Computed values

HfPdPt (space group No. 107) by DFT-r2SCAN → maximum ρλ over the transport axes 14.6 ×10⁻¹⁶ Ω m²
BaLa4S5 (space group No. 12) by r²SCAN+rVV10 → maximum ρλ over the transport axes 22.5 ×10⁻¹⁶ Ω m²
Y3Bi2Te (space group No. 164) by r²SCAN+rVV10 → maximum ρλ over the transport axes 32.4 ×10⁻¹⁶ Ω m²
Sc3AsSe2 (space group No. 71) by DFT-r2SCAN → maximum ρλ over the transport axes 18.4 ×10⁻¹⁶ Ω m²
Y6Ni2Ir (space group Immm) by DFT-r2SCAN → maximum ρλ over the transport axes 46.1 ×10⁻¹⁶ Ω m²
Y2MnPdC (space group P4/mmm) by DFT-r2SCAN → maximum ρλ over the transport axes 26.1 ×10⁻¹⁶ Ω m²
Ta2CrB2 (space group No. 127) by DFT-r2SCAN → maximum ρλ over the transport axes 34.4 ×10⁻¹⁶ Ω m²
YRhSn3 (space group No. 107) by DFT-r2SCAN → maximum ρλ over the transport axes 27.6 ×10⁻¹⁶ Ω m²
TaWC (space group No. 156) by DFT-r2SCAN → maximum ρλ over the transport axes 11.6 ×10⁻¹⁶ Ω m²
NbNi15Cu4 (space group No. 123) by DFT-r2SCAN → maximum ρλ over the transport axes 24.1 ×10⁻¹⁶ Ω m², transport spin polarisation 27 %
Ca2Pd3Bi2 (space group No. 12) by DFT-r2SCAN → maximum ρλ over the transport axes 38.6 ×10⁻¹⁶ Ω m²
NbNiSe3 (space group No. 11) by r²SCAN+rVV10 → maximum ρλ over the transport axes 81.4 ×10⁻¹⁶ Ω m²
SrZn2 (space group No. 191) by DFT-r2SCAN → maximum ρλ over the transport axes 12.0 ×10⁻¹⁶ Ω m²
Pd6Zn2As (space group P42/mnm) by DFT-r2SCAN → maximum ρλ over the transport axes 15.0 ×10⁻¹⁶ Ω m²
FeNi4Pt (space group No. 12) by DFT-r2SCAN → maximum ρλ over the transport axes 10.7 ×10⁻¹⁶ Ω m², transport spin polarisation 62 %
La4Sb2TeS (space group No. 74) by r²SCAN+rVV10 → maximum ρλ over the transport axes 29.6 ×10⁻¹⁶ Ω m²